At the PBEsol ΔSCF on r2SCAN+rVV10 geometries level, a C atom (in a molecule with no bond to the surface; bonded to 3 H and C; one of 3 alike) of intact adsorbed tBuCOOH on amorphous SiO2 with a surface OH density of 4.1 nm⁻² (areal coverage of 0.69 per square nanometer) (remark: its lab check passed, but had no case like this; one small patch, and a learned potential made the glass; the surface is metastable, as it has a lower form) shows a core-level C 1s binding energy (from the vacuum level of the adsorbate-free surface, calibrated to one measured line) of 290.08 eV.